Calculated properties

crystal & symmetry & system & theory & mean distance to the closest neighbouring atom [Å] & vertical distance between the film's topmost and bottommost nuclei [Å] & minimum distance between any two atoms [Å] \\
\hline
Sn₂RuLa₆ & P-62m, hexagonal & (10-10) facet, film thickness 14.5 Å & r2SCAN meta-GGA & 3.102 & 13.43 & 2.836 \\